First-principles data

r2SCAN predicts that the recoil ejection of Ge from the surface of pristine Ge(100) in the p(2×2) buckled-dimer reconstruction after an uptake of 0.8 O atoms nm⁻² (kick along the outward normal to Ge, 2 Ge-Ge and 1 Ge-O bonds to the surface, 0.07 Å below the highest atom, 1.28 nm² cell at 0 K) has an average Ge–Ge bond distance to the substrate before the kick of 2.59 Å, a Ge–O bond length to the surface before the recoil of 1.86 Å and an avg. Bader charge (bonded O neighbors, pre-kick) of -1.17 e.